Calculated properties

Compound & System & Theory & Remark & Ta Bader charge (ground state) [e] & Final-state Bader charge of Ta, including the core-hole charge [e] \\
\hline
bare cubic TaN(100), distorted & surface Ta atom (bonded to 5 N, and to Si of the adsorbate; 0.6 Å below the adsorbate-free surface's top heavy atom) beside reacted SiMe3(NHSiMe3) (split into C3H10NSi (on Ta) and C3H9Si (on Ta)), coverage 0.65 per nm² & r²SCAN on r²SCAN+rVV10 geometries & the thin slab distorts; the surface is metastable, as it has a lower form; other products may be lower & 1.79 & 1.22 \\